Simulation summary

With r²SCAN+rVV10, we obtain for N adatom on clean Cu(111) (coverage 1.14 per nm²) a shortest bond from adsorbate N to surface Cu of 1.82 Å.